Simulation summary

Compound, Functional, Remark, Transition-state energy relative to the adsorbed reactant [eV]
elementary step CHCHC(O)CHCCHC* + * → CCHC(O)CHCCHC* + H* on Ru(0001), rev-vdW-DF2, this method missed its lab check, 0.26